Computed values

Crystal & Case & Method & Remark & Reaction energy without zero-point or thermal corrections [eV] & Reaction free energy ΔG(T = 200 °C, pi = 1 bar for each gas) [eV] & Reaction free energy ΔG(T = 300 °C, pi = 1 bar for each gas) [eV] & Reaction free energy ΔG(T = 400 °C, pi = 1 bar for each gas) [eV] \\
\hline
reaction Ru(tmm)(CO)3(g) + 11/2 O2(g) → Ru(s) + 7 CO2(g) + 3 H2(g) & tmm: trimethylenemethane & r²SCAN+rVV10//rev-vdW-DF2 & this method missed its lab check, putting depositions too far uphill & -22.59 & -24.65 & -25.00 & -25.37 \\
the reaction Rh(C2H4)2(acac)(g) + 3/4 chd(g) → Rh(s) + 5/4 C6H6(g) + 2 C2H4(g) + 2 CO(g) + 11/4 H2(g) & acac: acetylacetonate, chd: 1,3-cyclohexadiene & optB88-vdW//rev-vdW-DF2 & this method missed its lab check, putting depositions too far uphill & 3.02 & -1.94 & -2.81 & -3.67 \\
reaction 2 MoOF4(g) + 3 HCHO(g) → Mo(s) + MoO2F2(g) + 3 CO(g) + 6 HF(g) & - & RPBE//rev-vdW-DF2 & this method missed its lab check, putting depositions too far uphill & 2.86 & -0.61 & -1.30 & -1.99 \\